Calculated properties

With r2SCAN+rVV10, we obtain for an unsupported (-111) nanosheet comprising 6 cationic layers of m-HfO2 (P21/c) (bare, doped with 1 Ce for Hf per 44 Å² cell, dopants in the middle layers) (remark: not checked against measurements) a solution energy (taking up fluorite CeO2 and giving off monoclinic HfO2) of 1.009 eV per Ce and a magnitude of the dopant-induced change in the vacuum potential step across the slab of 0.04 eV.